* tetragonal Bi₃CaPd₄Sr₂ [P4̄m2]: r2SCAN+rVV10 wavelength of the reflectance dip 520 nm, reflectance at the dip 38 %